| Crystal | System | Method | Remark | Shortest distance from the molecule's H to the surface's Al [Å] | Net Bader charge of the adsorbed molecule [e] |
|---|---|---|---|---|---|
| a-Al₂O₃ with an OH site density of 7.2 sites/nm² | bis(cyclopentadienyl)cobalt adsorbed, supercell area of 1.11 nm² | r2SCAN+rVV10 | one patch of a glass that a learned potential made; the slab has a lower form | 3.01 | 0.02 |